Computed values

Langmuir–Hinshelwood step H2* + F* → HF* + H* on Si-terminated tetragonal MoSi2(112) by rev-vdW-DF2 => H-H distance in the transition state (breaking bond) 0.99 Å, H-F distance in the transition state (forming bond) 1.23 Å, magnitude of the transition state's imaginary frequency (rigid slab) 806 cm-1, net Bader charge on the adsorbate in the transition state -0.80 e, zero-point correction to the forward barrier 0.04 eV
reaction H2* → 2 H* on Al/Ni-terminated NiAl(110) precovered with 12.8 Al per nm², surface cell area 0.94 nm² by rev-vdW-DF2 => H-H distance in the transition state (breaking bond) 1.10 Å, magnitude of the transition state's imaginary frequency (rigid slab) 1248 cm-1, net Bader charge on the adsorbate in the transition state -0.86 e, zero-point correction to the forward barrier -0.03 eV
H2* dissociation to 2 H* on Rh(111) pre-covered with 6.0 I atoms/nm², surface cell area 1.01 nm² by rev-vdW-DF2 => H-H distance in the transition state (breaking bond) 1.15 Å, magnitude of the transition state's imaginary frequency (rigid slab) 682 cm-1, net Bader charge on the adsorbate in the transition state 0.00 e, zero-point correction to the forward barrier -0.06 eV
the reaction H2* + F* → HF* + H* on Ru(0001) precovered with 5.9 I per nm², 1.02 nm² cell by rev-vdW-DF2 (remark: the barrier may be too high, as the path starts above the reactants' lowest state) => H-H distance in the transition state (breaking bond) 0.99 Å, H-F distance in the transition state (forming bond) 1.26 Å, magnitude of the transition state's imaginary frequency (rigid slab) 728 cm-1, net Bader charge on the adsorbate in the transition state -0.52 e, zero-point correction to the forward barrier -0.03 eV